According to GGA-PBEsol, a neutral Nb vacancy defect (Vac_Nb) in NbWAl6 (space group P4/mmm, tetragonal) (32-atom cell) (remark: doubtful: the average over energy may be far from the value at the Fermi level itself, and can even change the other way) has a DOS within ~0.4 eV of EF of 0.393 states/eV per atom.
At the PBE+rVV10L level, Mn9Ag2IrN3 (space group P-3m1, trigonal) shows a DOS within ~0.4 eV of EF of 0.770 states/eV per atom, a spin polarization ratio near the Fermi energy of 17.22 % and a maximum local spin moment of 3.142 μB.
At the r²SCAN level, a neutral Se vacancy defect (Vac_Se) (site 7 of 7) in Hf3TaSe7Te (space group P3m1, trigonal) (36-atom cell) shows a DOS within ~0.4 eV of EF of 0.378 states/eV per atom.
At the optB88-vdW level, a neutral O vacancy in IrO2 (space group P42/mnm) (24-atom cell) shows a DOS within ~0.4 eV of EF of 0.492 states/eV per atom.
According to GGA-PBEsol, a substitutional Fe impurity at the Co site (Fe_Co) (site 1 of 4) in Ba3SrCo4O12 (space group Pm, monoclinic) (12.5% Fe) has a DOS within ~0.4 eV of EF of 0.398 states/eV per atom, a spin polarization ratio near the Fermi energy of -71.67 %, a M_tot per cell of 9 μB and a maximum local spin moment of 1.800 μB.
According to PBE+D3(BJ), Cu12AlZnBi2 (space group P-6m2, hexagonal) has a DOS within ~0.4 eV of EF of 0.313 states/eV per atom.
At the LAK level, LaB2C2 (space group P4/mbm, tetragonal) shows a DOS within ~0.4 eV of EF of 0.183 states/eV per atom.
At the GGA-PBEsol level, the (100) surface plane of IrPtSi2 (space group Pmn21, orthorhombic) (5.3 Å film) shows a DOS within ~0.4 eV of EF of 0.430 states/eV per atom.
At the r²SCAN+rVV10 level, VTa2NbO8 (space group Cmm2, orthorhombic) shows a DOS within ~0.4 eV of EF of 0.234 states/eV per atom, a spin polarization ratio near the Fermi energy of 47.67 % and a maximum local spin moment of 2.289 μB.
According to PBE+D3(BJ), Au (remark: doubtful) has a DOS within ~0.4 eV of EF of 0.351 states/eV per atom.
At the optB88-vdW level, a neutral Hf-on-Re antisite (Hf_Re) in HfReSi (space group P31m, trigonal) (27-atom cell) shows a DOS within ~0.4 eV of EF of 0.376 states/eV per atom.
At the r²SCAN level, a neutral As vacancy in GaAlNAs (space group P3m1) (36-atom cell) shows a DOS within ~0.4 eV of EF of 0.097 states/eV per atom.